Simulation summary

- Cu₂Hg₂SnSe₅ (No. 5): r2SCAN+rVV10 volume 25.1 Å³ per atom
- népouite (nickel silicate hydroxide) (No. 157): r2SCAN+U volume 9.8 Å³ per atom
- copper(III) oxide (No. 167): r2SCAN+U volume 9.4 Å³ per atom
- Ni₃Pd₄Ag (No. 123): r2SCAN volume 13.7 Å³ per atom